Simulation summary

## t-HfO$_2$(100) surface, film thickness 5.3 Å
r2SCAN meta-GGA results
surface formation energy: 2.04 J/m^2

## L12 FePd$_3$(111) surface, film thickness 6.7 Å
LDA (VWN) results
remark: doubtful: it includes the strain energy of another functional's geometry
surface formation energy: 1.96 J/m^2

## K$_4$ZnP$_2$(11$\bar{2}$0) surface in R$\bar{3}$m, film thickness 14.2 Å
PW91 results
remark: doubtful: it includes the strain energy of another functional's geometry
surface formation energy: 0.30 J/m^2

## Pb$_3$STe$_2$(100) surface in I4/mmm, film thickness 4.5 Å
r2SCAN meta-GGA results
remark: doubtful: it includes the strain energy of another functional's geometry
surface formation energy: 0.17 J/m^2

## TiGeO$_4$(100) surface in Pmn2$_1$, film thickness 7.3 Å
LDA+U results
remark: doubtful: it includes the strain energy of another functional's geometry
surface formation energy: 2.36 J/m^2

## Zn$_2$NCl(010) surface in Pna2$_1$, film thickness 10.9 Å
PBE+D3 results
remark: doubtful: it includes the strain energy of another functional's geometry
surface formation energy: 0.89 J/m^2

## ordered Cd$_{0.5}$Zn$_{0.5}$O(11$\bar{2}$0) surface in P3m1, film thickness 8.4 Å
MACE-MPA-0 (machine-learned potential) results
surface formation energy: 0.60 J/m^2

## CsBSe3 in P21/c, (001) surface, 8.9 Å film
DFT (PBE) results
remark: doubtful: it includes the strain energy of another functional's geometry
surface formation energy: 0.13 J/m^2

## Ti$_4$VN$_5$(001) surface in Immm, film thickness 22.2 Å
PET-MAD-S 1.6 (machine-learned potential) results
surface formation energy: 2.96 J/m^2

## Rb$_2$PtS$_2$(100) surface in Immm, film thickness 7.4 Å
DFT-LDA results
remark: doubtful: it includes the strain energy of another functional's geometry
surface formation energy: 1.01 J/m^2

## Au$_5$CuSn$_6$(10$\bar{1}$0) surface in P$\bar{3}$m1, film thickness 11.2 Å
PBE+D3(BJ) results
remark: doubtful: it includes the strain energy of another functional's geometry
surface formation energy: 1.03 J/m^2

## rocksalt CdSe(001) surface, film thickness 14.2 Å
DFT (PBEsol) results
surface formation energy: 0.32 J/m^2

## PtPd$_3$Ni$_2$Si$_3$(010) surface in Amm2, film thickness 15.8 Å
DFT-LDA results
remark: doubtful: it includes the strain energy of another functional's geometry
surface formation energy: 2.46 J/m^2

## CuP2 in P21/c, (001) surface, 7.0 Å film
DFT (PBE) results
surface formation energy: 1.15 J/m^2

## Li$_2$VO$_2$F(100) surface in C2/m, film thickness 8.8 Å
DFT-LDA results
remark: doubtful: it includes the strain energy of another functional's geometry
surface formation energy: 2.22 J/m^2

## Ti<sub>2</sub>WNbO<sub>8</sub>(0 0 1) slab in #71, 6.8 Å film
r2SCAN meta-GGA results
surface formation energy: 0.90 J/m^2